* orthorhombic TiZrSi2 (Pmn21): PET-MAD-S 1.6 (machine-learned potential) enthalpy of formation -0.88 eV per atom
* orthorhombic Al2PtIr (Cmme): r2SCAN+SOC volume per atom 14.2 A^3/atom
* tetragonal Na4Fr4Te3Se (I4mm): HSE06 hybrid DFT computed band gap 2.40 eV
* SrMgS2 (P4/mmm): PET-OMAD-S (machine-learned potential) elastic stiffness c44 29.66 GPa, Voigt-Reuss-Hill Poisson ratio ν_VRH 0.239, longitudinal sound speed in the polycrystalline material 5.859 km s⁻¹, transverse elastic wave velocity in the polycrystal 3.430 km s⁻¹, Debye temperature ΘD from the average sound velocity 400.2 K